Simulation summary

Cd3Hg2Se4Te [Imm2]; HSE06; volume per atom 30.4 A^3/atom
In3Ga2AsSb4 [R3m]; PET-OMAD-S (machine-learned potential); second-order elastic constant C44 19.49 GPa; ν (Hill average) 0.287; Vickers hardness (empirical model) 3.365 GPa; polycrystalline longitudinal sound velocity 3.640 km/s; transverse wave speed cT in a polycrystalline solid 1.990 km/s; Debye temperature from elastic constants 210.6 K
Nb5CN4 [R-3m], at 20 GPa; r2SCAN; a 3.077 Å; length of lattice vector c 37.56 Å; calculated density 8.612 g/cm³; mean NN distance 2.159 Å; shortest Nb–neighbor distance in the first coordination shell 2.146 Å; d_max from Nb to its first coordination shell 2.224 Å
Mn2S3 [R-3c]; PBEsol+DMFT; maximum long-time d-shell magnetic moment in the paramagnetic phase 3.153 Bohr magnetons; maximum equal-time d-shell moment 3.447 Bohr magnetons
Cd3Se2Te3Zn2 [Imm2]; PET-OMat-S (machine-learned potential); GH 16.95 GPa; Young's modulus (Voigt–Reuss–Hill average) 44.69 GPa; ν (Hill average) 0.318; polycrystalline longitudinal sound velocity 3.422 km/s; transverse wave speed cT in a polycrystalline solid 1.767 km/s; Debye temperature from elastic constants 187.8 K
Pb2NiWO6 [C2/m]; PBEsol+DMFT; maximum long-time d-shell magnetic moment in the paramagnetic phase 1.863 Bohr magnetons; maximum equal-time d-shell moment 1.906 Bohr magnetons
NbRh6Ta [P4/mmm], under biaxial strain of -4.5% in the (001) plane; HSE06; calculated band gap 0.00 eV
AgPd3Sc2 [P4mm], under biaxial strain of +1% in the (001) plane; r2SCAN; electronic DOS in a window of about ±0.2 eV centered on the Fermi energy 0.560 states/eV per atom; energy difference ΔE with respect to the unstrained lattice 1.492 meV/atom; average in-plane stress (σxx + σyy)/2 (tensile > 0) 1.497 GPa
Sn2VS3Te3 [P3m1]; rev-vdW-DF2; volume per atom 25.2 A^3/atom
Co2Ga2Se5 [P-3m1], under an applied pressure of 4.5 GPa; rVV10; volume per atom 19.9 A^3/atom
Al8NbTi3 [Cm]; PET-OMat-S (machine-learned potential); volume per atom 16.0 A^3/atom
F5LuNi [C2/c]; PBEsol; calculated band gap 1.08 eV